Relaxed structures from a DFT study of these cases:
- the W-N pair (W on Mo's site and interstitial N) in Mo (Im-3m); 108-site supercell
- W on Mo's site in Mo (Im-3m); 108-site supercell
- interstitial N in Mo (Im-3m); 108-site supercell

They can include metastable forms, forms that only their symmetry keeps from distorting, and reference structures, such as a clean host or a free molecule. Many lattices were held, and may come from another functional. Learned potentials proposed many of the starting structures, and made any amorphous part.

A supercell with W in place of Mo and interstitial N (107 Mo, 1 N and 1 W atoms), relaxed in r2SCAN:
109
Lattice="0 -9.4647 -9.4647 9.4647 -9.4647 0 -9.4647 -9.4647 0" pbc="T T T"
Mo 3.138 -25.235 -9.463
Mo 3.172 -15.771 -9.463
Mo -3.129 -25.233 -9.439
Mo -0.026 -25.233 -9.439
Mo 1.58 -23.633 -7.887
W -1.577 -23.303 -7.887
Mo -4.742 -20.479 -7.887
Mo 1.587 -20.479 -7.887
Mo 4.726 -20.529 -7.887
Mo -1.577 -20.388 -7.887
Mo 7.887 -17.707 -7.887
Mo -7.884 -17.376 -7.887
Mo 4.729 -17.376 -7.887
Mo -4.741 -17.34 -7.887
Mo -1.577 -17.319 -7.887
Mo 1.586 -17.34 -7.887
N 7.887 -15.776 -7.887
Mo -4.742 -14.204 -7.887
Mo -1.577 -14.227 -7.887
Mo 1.587 -14.204 -7.887
Mo 4.73 -14.169 -7.887
Mo -1.577 -11.161 -7.887
Mo 1.584 -11.064 -7.887
Mo -0.026 -25.233 -6.336
Mo -3.18 -22.026 -6.285
Mo 0.025 -22.026 -6.285
Mo -6.308 -18.924 -6.306
Mo -3.159 -18.9 -6.305
Mo 0.004 -18.9 -6.305
Mo 3.153 -18.924 -6.306
Mo -6.327 -15.771 -6.312
Mo -3.162 -15.771 -6.303
Mo 0.007 -15.771 -6.303
Mo 3.172 -15.771 -6.312
Mo 6.336 -15.768 -6.336
Mo -6.307 -12.617 -6.306
Mo -3.159 -12.642 -6.305
Mo 0.004 -12.642 -6.305
Mo 3.152 -12.617 -6.306
Mo -3.176 -9.513 -6.289
Mo 0.021 -9.513 -6.289
Mo -1.577 -20.479 -4.723
Mo 1.587 -20.494 -4.722
Mo -4.738 -17.343 -4.727
Mo -1.577 -17.34 -4.724
Mo 1.583 -17.343 -4.727
Mo 4.737 -17.345 -4.737
Mo -7.89 -14.201 -4.735
Mo -4.738 -14.2 -4.726
Mo -1.577 -14.204 -4.722
Mo 1.584 -14.2 -4.726
Mo 4.735 -14.201 -4.735
Mo 7.887 -14.169 -4.73
Mo -1.577 -11.064 -4.726
Mo -4.74 -11.048 -4.725
Mo 1.585 -11.048 -4.725
Mo 4.722 -11.029 -4.722
Mo -1.577 -7.912 -4.729
Mo 1.573 -7.88 -4.737
Mo -3.159 -18.924 -3.157
Mo 0.004 -18.924 -3.157
Mo 3.155 -18.927 -3.155
Mo -6.31 -15.772 -3.155
Mo 3.155 -15.772 -3.155
Mo 6.312 -15.771 -3.172
Mo -9.461 -12.617 -3.152
Mo -6.31 -12.614 -3.155
Mo -3.159 -12.617 -3.158
Mo 0.004 -12.617 -3.158
Mo 3.155 -12.614 -3.155
Mo 6.306 -12.617 -3.152
Mo -3.159 -9.459 -3.153
Mo 0.004 -9.459 -3.153
Mo 3.155 -9.462 -3.155
Mo -0.002 -6.306 -3.172
Mo -3.153 -15.771 -3.138
Mo -0.002 -15.771 -3.138
Mo -1.577 -17.376 -1.581
Mo 1.573 -17.345 -1.573
Mo -4.73 -14.201 -1.575
Mo -1.577 -14.169 -1.58
Mo 1.575 -14.201 -1.575
Mo 4.726 -14.2 -1.584
Mo 7.887 -11.064 -1.584
Mo -7.88 -11.048 -1.585
Mo -4.742 -11.029 -1.587
Mo -1.577 -11.014 -1.587
Mo 1.587 -11.029 -1.587
Mo 4.725 -11.048 -1.585
Mo -4.738 -7.878 -1.583
Mo -1.577 -7.875 -1.586
Mo 1.583 -7.878 -1.583
Mo 4.737 -7.88 -1.573
Mo -1.577 -4.739 -1.587
Mo 1.584 -4.736 -1.584
Mo -6.313 -12.617 -0.004
Mo -3.18 -12.561 -0.025
Mo 0.025 -12.561 -0.025
Mo 3.158 -12.617 -0.004
Mo -6.308 -9.459 -0.004
Mo 3.153 -9.459 -0.004
Mo 6.289 -9.513 -0.021
Mo -3.159 -9.435 -0.004
Mo 0.004 -9.435 -0.004
Mo -3.162 -6.306 -0.007
Mo 0.007 -6.306 -0.007
Mo -3.159 -3.178 -0.004
Mo 0.004 -3.178 -0.004
Mo 0.021 -0.048 -0.021

A supercell with W in place of Mo and interstitial N (107 Mo, 1 N and 1 W atoms), relaxed in r2SCAN:
109
Lattice="0 -9.4647 -9.4647 9.4647 -9.4647 0 -9.4647 -9.4647 0" pbc="T T T"
Mo -0.005 -22.089 -9.461
Mo 3.148 -22.078 -9.458
Mo -6.316 -18.936 -9.459
Mo -3.155 -18.939 -9.455
Mo 0.006 -18.936 -9.458
Mo 3.16 -18.924 -9.459
Mo 9.46 -18.925 -9.46
Mo -6.32 -15.774 -9.455
Mo 0.009 -15.775 -9.455
Mo -3.155 -12.61 -9.455
Mo 0.006 -12.613 -9.458
Mo 3.159 -12.624 -9.46
Mo -3.155 -15.775 -9.432
W -1.611 -23.696 -7.887
Mo 1.557 -23.664 -7.887
Mo -4.732 -20.524 -7.887
Mo -1.58 -20.527 -7.887
Mo 1.578 -20.506 -7.887
Mo 4.734 -20.489 -7.887
Mo -7.904 -17.351 -7.887
Mo -4.74 -17.36 -7.887
Mo -1.571 -17.361 -7.887
Mo 1.595 -17.35 -7.887
Mo 4.766 -17.319 -7.887
Mo 7.857 -17.324 -7.887
N 6.32 -15.764 -7.887
Mo -4.741 -14.19 -7.887
Mo -1.571 -14.19 -7.887
Mo 1.595 -14.2 -7.887
Mo 4.76 -14.227 -7.887
Mo -1.581 -11.025 -7.887
Mo 1.577 -11.043 -7.887
Mo -0.005 -22.089 -6.313
Mo 3.148 -22.078 -6.316
Mo -3.155 -18.939 -6.319
Mo 0.006 -18.936 -6.316
Mo 3.16 -18.924 -6.316
Mo -6.32 -15.774 -6.319
Mo -3.155 -15.775 -6.342
Mo 0.009 -15.775 -6.32
Mo 3.153 -15.775 -6.284
Mo -3.155 -12.61 -6.32
Mo 0.006 -12.613 -6.316
Mo 3.159 -12.624 -6.315
Mo 6.308 -12.617 -6.283
Mo -3.155 -9.467 -6.284
Mo -0.004 -9.46 -6.315
Mo 3.149 -9.471 -6.316
Mo 0.003 -6.311 -6.283
Mo 6.31 -15.774 -5.948
Mo -4.737 -17.356 -4.759
Mo -1.573 -17.357 -4.759
Mo -4.737 -14.193 -4.759
Mo -1.574 -14.193 -4.758
Mo -1.574 -20.504 -4.733
Mo 1.578 -20.507 -4.73
Mo 1.575 -17.356 -4.734
Mo 4.711 -17.373 -4.678
Mo -7.885 -14.194 -4.733
Mo 1.575 -14.194 -4.734
Mo 4.71 -14.177 -4.679
Mo 7.907 -14.177 -4.682
Mo -4.736 -11.045 -4.734
Mo -1.574 -11.045 -4.734
Mo 1.576 -11.043 -4.731
Mo 4.727 -11.039 -4.733
Mo -1.558 -7.91 -4.679
Mo 1.58 -7.893 -4.733
Mo -3.155 -15.775 -3.277
Mo -3.155 -18.937 -3.179
Mo 0.009 -18.938 -3.164
Mo -6.317 -15.775 -3.179
Mo 0.007 -15.775 -3.179
Mo -6.318 -12.611 -3.164
Mo -3.155 -12.613 -3.179
Mo 0.008 -12.612 -3.164
Mo 3.147 -9.473 -3.163
Mo 3.147 -15.775 -3.131
Mo -9.457 -12.612 -3.146
Mo 3.146 -12.611 -3.146
Mo 6.309 -12.613 -3.131
Mo -6.318 -9.473 -3.147
Mo -3.155 -9.472 -3.131
Mo 0.009 -9.473 -3.146
Mo 0.007 -6.31 -3.131
Mo -3.155 -6.31 -3.033
Mo -1.558 -17.374 -1.631
Mo 1.58 -17.357 -1.577
Mo -4.755 -14.177 -1.631
Mo -1.557 -14.177 -1.628
Mo 1.58 -14.194 -1.577
Mo 4.727 -14.193 -1.551
Mo -7.888 -11.043 -1.579
Mo -4.738 -11.039 -1.577
Mo -1.574 -11.04 -1.577
Mo 1.578 -11.042 -1.58
Mo 4.728 -11.045 -1.575
Mo 7.891 -11.045 -1.576
Mo -4.737 -7.892 -1.551
Mo -1.573 -7.892 -1.551
Mo 1.575 -7.891 -1.575
Mo 4.711 -7.909 -1.631
Mo -1.574 -4.728 -1.552
Mo 1.575 -4.729 -1.576
Mo -3.155 -15.774 -0.362
Mo 0.003 -15.776 -0.027
Mo -3.156 -12.617 -0.027
Mo 6.31 -9.467 -0.026
Mo 3.153 -6.31 -0.026

A supercell with W in place of Mo and interstitial N (107 Mo, 1 N and 1 W atoms), relaxed in r2SCAN:
109
Lattice="0 -9.4647 -9.4647 9.4647 -9.4647 0 -9.4647 -9.4647 0" pbc="T T T"
Mo -6.308 -18.933 -9.464
Mo 3.153 -18.933 -9.464
Mo -6.308 -15.77 -9.463
Mo 3.153 -15.77 -9.463
Mo -3.159 -12.622 -9.463
Mo 0.004 -12.622 -9.463
Mo -3.159 -18.934 -9.439
Mo 0.005 -18.934 -9.439
Mo -3.159 -15.77 -9.439
Mo 0.004 -15.77 -9.439
Mo 7.887 -17.35 -8.246
W -1.577 -23.66 -7.912
Mo 1.571 -23.666 -7.882
Mo -4.74 -20.512 -7.881
Mo -1.577 -20.518 -7.878
Mo 1.585 -20.512 -7.881
Mo 4.737 -20.503 -7.882
Mo -7.884 -17.353 -7.914
Mo -4.741 -17.352 -7.878
Mo -1.577 -17.353 -7.855
Mo 1.587 -17.352 -7.878
Mo 4.729 -17.353 -7.914
Mo -4.74 -14.191 -7.881
Mo -1.577 -14.188 -7.878
Mo 1.585 -14.191 -7.881
Mo 4.738 -14.202 -7.882
Mo -1.577 -11.043 -7.914
Mo 1.573 -11.038 -7.882
Mo -0.002 -22.101 -6.309
Mo -3.162 -18.936 -6.31
Mo 0.007 -18.936 -6.31
Mo 3.173 -18.927 -6.31
Mo -6.329 -15.777 -6.31
Mo -3.162 -15.767 -6.31
Mo 0.007 -15.767 -6.31
Mo 3.174 -15.777 -6.31
Mo 6.344 -15.806 -6.312
Mo 9.43 -15.806 -6.312
Mo -6.31 -12.62 -6.31
Mo -3.153 -12.601 -6.31
Mo -0.002 -12.601 -6.31
Mo 3.155 -12.62 -6.31
Mo 6.311 -12.636 -6.309
Mo 3.137 -9.462 -6.31
Mo -3.123 -9.432 -6.31
Mo -0.032 -9.432 -6.31
N -1.577 -7.894 -6.308
Mo -1.577 -17.352 -4.765
Mo -1.577 -20.515 -4.741
Mo 1.584 -20.513 -4.738
Mo -4.741 -17.351 -4.743
Mo 1.586 -17.351 -4.743
Mo 4.728 -17.353 -4.705
Mo -7.891 -14.202 -4.737
Mo -4.739 -14.191 -4.739
Mo -1.577 -14.188 -4.741
Mo 1.584 -14.191 -4.739
Mo 4.736 -14.202 -4.737
Mo 7.887 -14.194 -4.707
Mo -4.728 -11.039 -4.738
Mo -1.577 -11.045 -4.707
Mo 1.573 -11.039 -4.738
Mo 4.725 -11.048 -4.738
Mo 1.581 -7.888 -4.705
Mo -1.577 -7.888 -4.371
Mo -3.16 -18.934 -3.181
Mo 0.005 -18.934 -3.181
Mo -6.308 -15.77 -3.157
Mo -3.159 -15.77 -3.182
Mo 0.004 -15.77 -3.182
Mo 3.153 -15.77 -3.157
Mo -9.461 -12.617 -3.156
Mo -6.31 -12.619 -3.153
Mo -3.159 -12.622 -3.157
Mo 0.004 -12.622 -3.157
Mo 3.155 -12.619 -3.153
Mo 6.306 -12.617 -3.156
Mo -6.312 -9.468 -3.157
Mo 3.157 -9.468 -3.157
Mo -3.176 -9.485 -3.102
Mo 0.021 -9.485 -3.102
Mo -3.176 -6.289 -3.103
Mo 0.021 -6.289 -3.103
Mo -1.577 -17.353 -1.7
Mo 1.585 -17.353 -1.603
Mo -4.742 -14.189 -1.587
Mo -1.577 -14.189 -1.6
Mo 1.587 -14.189 -1.587
Mo 4.724 -14.189 -1.569
Mo -7.88 -11.051 -1.586
Mo 4.725 -11.051 -1.586
Mo -4.741 -11.05 -1.57
Mo -1.577 -11.048 -1.555
Mo 1.587 -11.05 -1.57
Mo 7.887 -11.049 -1.602
Mo -4.739 -7.887 -1.553
Mo 1.584 -7.887 -1.553
Mo 4.725 -7.888 -1.603
Mo -1.577 -4.725 -1.554
Mo 1.585 -4.725 -1.569
Mo -1.577 -7.887 -1.455
Mo 0.021 -18.95 -0.052
Mo -3.176 -15.754 -0.054
Mo 0.021 -15.754 -0.054
Mo 6.289 -9.485 -0.052
Mo -3.16 -12.616 -0.001
Mo 0.005 -12.616 -0.001
Mo 3.155 -12.62 -0.002
Mo 3.155 -3.155 -0.002

A supercell with W in place of Mo and interstitial N (107 Mo, 1 N and 1 W atoms), relaxed in r2SCAN:
109
Lattice="0 -9.4647 -9.4647 9.4647 -9.4647 0 -9.4647 -9.4647 0" pbc="T T T"
Mo -3.176 -15.795 -9.413
Mo 0.021 -15.795 -9.413
Mo -3.176 -12.599 -9.413
Mo 0.021 -12.599 -9.413
W -1.577 -23.662 -8.002
Mo 1.583 -23.662 -7.913
Mo -4.741 -20.498 -7.896
Mo -1.577 -20.501 -7.913
Mo 1.586 -20.498 -7.896
Mo 4.724 -20.499 -7.879
Mo -7.878 -17.361 -7.896
Mo -4.74 -17.36 -7.879
Mo -1.577 -17.36 -7.864
Mo 1.585 -17.36 -7.879
Mo 4.723 -17.361 -7.896
Mo 7.887 -17.358 -7.913
Mo -4.74 -14.197 -7.864
Mo 1.585 -14.197 -7.864
Mo 4.726 -14.197 -7.913
Mo -1.577 -11.034 -7.864
Mo 1.585 -11.034 -7.879
Mo -1.577 -14.197 -7.766
Mo 0.02 -25.259 -6.364
Mo -3.175 -22.064 -6.364
Mo 0.02 -22.064 -6.364
Mo 6.29 -15.795 -6.364
Mo 3.156 -22.08 -6.31
Mo -6.31 -18.929 -6.313
Mo -3.159 -18.928 -6.31
Mo 0.004 -18.928 -6.31
Mo 3.155 -18.929 -6.313
Mo 6.306 -18.931 -6.31
Mo -6.308 -15.778 -6.31
Mo -3.159 -15.779 -6.285
Mo 0.005 -15.779 -6.285
Mo 3.154 -15.778 -6.31
Mo -3.159 -12.615 -6.285
Mo 0.005 -12.615 -6.285
Mo 3.154 -12.616 -6.31
Mo 0.004 -9.466 -6.31
Mo 7.887 -14.197 -5.09
Mo -1.577 -20.504 -4.758
Mo -7.884 -14.197 -4.758
Mo 4.729 -14.197 -4.758
Mo -1.577 -7.89 -4.758
Mo 1.573 -20.511 -4.728
Mo -4.738 -17.358 -4.727
Mo -1.577 -17.361 -4.724
Mo 1.583 -17.358 -4.727
Mo 4.737 -17.348 -4.728
Mo -4.742 -14.197 -4.724
Mo -1.577 -14.197 -4.699
Mo 1.587 -14.197 -4.724
Mo -4.738 -11.036 -4.727
Mo -1.577 -11.033 -4.724
Mo 1.583 -11.036 -4.727
Mo 4.737 -11.046 -4.728
Mo 1.573 -7.883 -4.728
Mo -0.002 -18.947 -3.156
Mo 3.155 -18.929 -3.157
Mo -3.162 -15.782 -3.156
Mo 0.007 -15.782 -3.156
Mo 3.173 -15.772 -3.156
Mo 6.341 -12.651 -3.156
Mo -6.328 -12.622 -3.156
Mo -3.162 -12.613 -3.156
Mo 0.007 -12.613 -3.156
Mo 3.173 -12.622 -3.156
Mo 3.155 -9.465 -3.157
Mo 6.312 -9.483 -3.156
Mo -3.153 -9.447 -3.156
Mo -0.002 -9.447 -3.156
Mo -3.123 -6.278 -3.156
Mo -0.031 -6.278 -3.156
Mo 3.137 -6.308 -3.156
N -1.577 -4.732 -3.154
Mo -0.031 -3.186 -3.156
Mo -1.577 -17.363 -1.589
Mo 1.585 -17.359 -1.586
Mo -4.743 -14.197 -1.589
Mo -1.577 -14.197 -1.607
Mo 1.588 -14.197 -1.589
Mo 4.73 -14.197 -1.552
Mo -7.892 -11.047 -1.583
Mo -4.74 -11.035 -1.586
Mo -1.577 -11.031 -1.589
Mo 1.585 -11.035 -1.586
Mo 4.737 -11.047 -1.583
Mo 7.887 -11.04 -1.552
Mo -4.727 -7.882 -1.583
Mo -1.577 -7.89 -1.552
Mo 1.572 -7.882 -1.583
Mo 4.725 -7.895 -1.586
Mo 1.58 -4.732 -1.552
Mo -1.577 -4.732 -1.217
Mo -3.162 -15.781 -0.03
Mo 0.007 -15.781 -0.03
Mo -6.308 -12.616 -0.003
Mo -3.162 -12.613 -0.03
Mo 0.007 -12.613 -0.03
Mo 3.153 -12.616 -0.003
Mo -9.461 -9.463 -0.003
Mo -6.31 -9.465 0
Mo -3.159 -9.466 -0.003
Mo 0.004 -9.466 -0.003
Mo 3.155 -9.465 0
Mo 6.306 -9.463 -0.003
Mo -6.311 -6.314 -0.003
Mo 3.156 -6.314 -0.003

A supercell with W in place of Mo and interstitial N (107 Mo, 1 N and 1 W atoms), relaxed in r2SCAN:
109
Lattice="0 -9.4647 -9.4647 9.4647 -9.4647 0 -9.4647 -9.4647 0" pbc="T T T"
Mo 0.002 -22.084 -9.438
Mo -3.155 -18.926 -9.439
Mo 6.31 -15.776 -9.438
Mo 3.152 -12.62 -9.439
Mo -3.164 -22.075 -9.109
Mo 1.578 -23.666 -7.888
Mo 1.58 -20.502 -7.888
Mo 4.728 -20.502 -7.914
Mo -7.886 -17.353 -7.885
Mo -1.573 -17.352 -7.888
Mo 1.577 -17.352 -7.885
Mo 4.728 -17.355 -7.888
Mo 7.891 -17.353 -7.888
Mo -4.736 -17.35 -7.888
Mo -4.738 -14.202 -7.913
Mo -1.573 -14.202 -7.913
Mo 1.577 -14.201 -7.888
Mo -1.573 -11.037 -7.913
Mo 1.575 -11.038 -7.888
W -1.556 -23.683 -7.833
Mo -4.755 -20.484 -7.832
Mo -1.558 -20.488 -7.834
Mo 4.713 -14.217 -7.834
Mo -3.155 -12.62 -6.432
Mo 0.009 -22.084 -6.284
Mo 3.148 -22.085 -6.334
Mo -3.154 -18.923 -6.285
Mo 0.008 -18.922 -6.301
Mo 3.147 -18.921 -6.318
Mo 6.31 -18.923 -6.334
Mo -6.317 -15.783 -6.318
Mo -3.154 -15.782 -6.334
Mo 0.008 -15.783 -6.318
Mo 3.147 -15.783 -6.301
Mo 6.309 -15.783 -6.284
Mo 0.007 -12.62 -6.334
Mo 3.148 -12.62 -6.285
Mo 0.008 -9.457 -6.318
Mo 3.147 -9.457 -6.3
Mo 0.01 -6.32 -6.298
Mo 6.311 -12.62 -6.188
Mo -4.753 -14.218 -4.785
Mo -1.557 -14.218 -4.783
Mo -4.753 -11.022 -4.787
Mo -1.556 -11.022 -4.785
Mo -1.572 -20.502 -4.705
Mo 1.577 -20.502 -4.729
Mo -4.735 -17.354 -4.73
Mo -1.573 -17.354 -4.73
Mo 1.577 -17.351 -4.734
Mo 4.728 -17.351 -4.729
Mo -7.888 -14.201 -4.729
Mo 1.579 -14.201 -4.73
Mo 4.727 -14.202 -4.705
Mo 7.892 -14.202 -4.707
Mo 1.579 -11.04 -4.73
Mo 4.728 -11.037 -4.705
Mo -1.573 -7.887 -4.729
Mo 1.58 -7.889 -4.732
Mo -3.156 -12.619 -3.517
Mo -3.155 -15.778 -3.181
Mo -6.312 -12.62 -3.181
Mo 0.003 -12.62 -3.181
Mo -3.155 -9.462 -3.181
Mo 0.007 -18.923 -3.148
Mo -6.305 -15.77 -3.149
Mo -0.004 -15.771 -3.149
Mo 3.149 -15.781 -3.148
Mo 3.146 -12.62 -3.145
Mo 6.31 -12.62 -3.122
Mo -6.305 -9.47 -3.149
Mo -0.004 -9.47 -3.149
Mo 3.149 -9.459 -3.148
Mo 6.31 -9.456 -3.145
Mo -3.154 -6.32 -3.145
Mo 0.007 -6.316 -3.148
Mo 0.01 -3.155 -3.145
Mo 1.578 -17.353 -1.577
Mo -1.579 -17.335 -1.578
Mo -4.7 -14.165 -1.578
Mo -1.609 -14.165 -1.574
Mo 1.56 -14.195 -1.578
Mo 4.725 -14.205 -1.577
N -3.15 -12.625 -1.582
Mo -4.701 -11.073 -1.578
Mo -1.61 -11.075 -1.578
Mo -7.87 -11.045 -1.576
Mo 1.56 -11.044 -1.578
Mo 4.726 -11.036 -1.576
Mo 7.895 -11.035 -1.577
Mo -4.729 -7.905 -1.576
Mo -1.58 -7.906 -1.577
Mo 1.577 -7.887 -1.576
Mo 4.734 -7.87 -1.578
Mo -1.57 -4.74 -1.578
Mo 1.596 -4.73 -1.577
Mo 0.007 -18.924 -0.006
Mo -0.003 -15.772 -0.004
Mo 3.149 -15.781 -0.006
Mo 3.145 -12.62 -0.009
Mo 6.31 -12.62 -0.033
Mo -6.305 -9.47 -0.005
Mo -0.005 -9.47 -0.004
Mo 3.149 -9.458 -0.006
Mo 6.31 -9.455 -0.009
Mo -3.154 -6.319 -0.009
Mo 0.007 -6.316 -0.006
Mo 3.16 -6.305 -0.004
Mo 0.009 -3.155 -0.009
